Calculated properties

r2SCAN meta-GGA gives the point defect Se_C in carbon (C) (space group Fd-3m) (neutral) a distance from Se to C (the 3 nearest C) of 1.83 Å, a stretching force constant between Se and C (the 3 nearest C) of 14.6 eV/Å², a distance from Se to C (the 4th nearest C) of 1.90 Å and a stretching force constant between Se and C (the 4th nearest C) of 10.9 eV/Å².